DFT results

[BLYP] MnFe6Al5 [Cmmm] (remark: doubtful: it includes the strain energy of another functional's geometry): energy of formation = -0.2 eV/atom
[HSE06 hybrid DFT] ScPd2In7 [I4/mmm] (remark: doubtful: it includes the strain energy of another functional's geometry): energy of formation = -0.5 eV/atom
[TM] Zr6TiBi2 [P-62m] (remark: doubtful: it includes the strain energy of another functional's geometry): energy of formation = -0.3 eV/atom
[MACE-MPA-0 (machine-learned potential)] BaIrSbO6 [P312]: energy of formation = -1.7 eV/atom
[MACE-MPA-0 (machine-learned potential)] Sr3CaRh2Ag2N2 [Fmmm, orthorhombic]: energy of formation = -0.4 eV/atom
[DFT-LDA] Co2Ni3Al3 [Amm2] (remark: doubtful: it includes the strain energy of another functional's geometry): energy of formation = -0.5 eV/atom
[SevenNet-l3i5 (machine-learned potential)] WMoS2Te2 [P-3m1, trigonal] (remark: doubtful: it includes the strain energy of another functional's geometry): energy of formation = -0.5 eV/atom
[DFT-LDA] Zr2RhAu6 [C2/m] (remark: doubtful: it includes the strain energy of another functional's geometry): energy of formation = -0.5 eV/atom
[r2SCAN meta-GGA] ordered Ta0.25Nb0.75Mo [P2/m, monoclinic]: energy of formation = -0.1 eV/atom
[PET-OMat-S (machine-learned potential)] MgScHfFe [P4mm, tetragonal]: energy of formation = -0.1 eV/atom
[PET-OMAD-S+D3(BJ) (machine-learned potential)] HfZr2S3Se3 [R3]: energy of formation = -1.5 eV/atom
[HSE06 hybrid DFT] Ti6CN3 [P21/m, monoclinic] (remark: doubtful: it includes the strain energy of another functional's geometry): energy of formation = -1.4 eV/atom
[r2SCAN meta-GGA] lanthanum monoxide [I-43m, cubic]: energy of formation = -3.0 eV/atom
[PET-OMat-S (machine-learned potential)] ordered CuS0.5Te0.5 [P4mm, tetragonal], isolated sheet, 1 layer (remark: doubtful: it includes the strain energy of another functional's geometry): energy of formation = 0.0 eV/atom
[PET-OMat-S (machine-learned potential)] ordered Ta0.25Nb0.75Cr2 [P-4m2, tetragonal]: energy of formation = -0.1 eV/atom
[HSE06 hybrid DFT] CuInGa3 [P21/m, monoclinic] (remark: doubtful: it includes the strain energy of another functional's geometry): energy of formation = 0.0 eV/atom
[r2SCAN meta-GGA] Ca2Ge3O8 [C2/m, monoclinic]: energy of formation = -2.4 eV/atom
[r2SCAN+SOC] CaPt3PdB [P6/mmm, hexagonal]: energy of formation = -0.7 eV/atom
[DFT-LDA] Nb3Ti5C8 [R3m, rhombohedral] (remark: doubtful: it includes the strain energy of another functional's geometry): energy of formation = -0.9 eV/atom
[HSE06 hybrid DFT] Sr4AsPClBr [P2/m, monoclinic]: energy of formation = -1.8 eV/atom
[MACE-MPA-0 (machine-learned potential)] PdPt2Sb2 [R-3m]: energy of formation = -0.4 eV/atom
[GGA-PBEsol] TaW3GeSi7 [P4mm, tetragonal]: energy of formation = -0.4 eV/atom
[BLYP] Cu2NiAu3Ag3In6 [R3, rhombohedral] (remark: doubtful: it includes the strain energy of another functional's geometry): energy of formation = 0.1 eV/atom
[MACE-MPA-0 (machine-learned potential)] NbSn2Te2S2Se2 [Cm, monoclinic] (remark: doubtful: it includes the strain energy of another functional's geometry): energy of formation = -0.4 eV/atom
[GGA-PBEsol] lacunar spinel V4GeSe8: energy of formation = -0.7 eV/atom
[HSE06 hybrid DFT] Sc2Zr2Se3S3 [Pm, monoclinic]: energy of formation = -1.8 eV/atom
[optB86b-vdW] Mn3Re3Cd2Ge4 [Cmmm] (remark: doubtful: it includes the strain energy of another functional's geometry): energy of formation = 0.3 eV/atom
[PET-OMat-S (machine-learned potential)] CaY5Ag3 [Amm2, orthorhombic]: energy of formation = -0.2 eV/atom
[r2SCAN+SOC] Sc3Rh2Pt [P4/mmm] (remark: doubtful: it includes the strain energy of another functional's geometry): energy of formation = -1.2 eV/atom
[HSE06 hybrid DFT] CuSnBiTe3 [P21/m, monoclinic] (remark: doubtful: it includes the strain energy of another functional's geometry): energy of formation = -0.2 eV/atom
[RPA@PBEsol] Ni5PdFe2 [I4/mmm, tetragonal] (remark: doubtful: it includes the strain energy of another functional's geometry): energy of formation = -0.1 eV/atom
[PBEsol+D3(BJ)] KSrBrI2 [Cmcm] (remark: doubtful: it includes the strain energy of another functional's geometry): energy of formation = -2.1 eV/atom